Simulation summary

| compound | method | remark | result |
|---|---|---|---|
| Zn on In2AsP(001) | r²SCAN with HSE06 band edges | this method failed a lab check: a barrier's change between two contacts on one III–V crystal; this method failed a lab check: a barrier's change between two nitrides or other such compounds on Si or Ge | n-type SBH -0.0457 eV; p-type SBH 0.796 eV |
| cubic BaSe(100) covered by orthorhombic YF<sub>3</sub>(010) | r²SCAN+rVV10 with HSE06 band edges | - | ΔE<sub>v</sub> (film relative to the substrate) -5.47 eV; ΔE<sub>c</sub> (film relative to the substrate) 2.18 eV |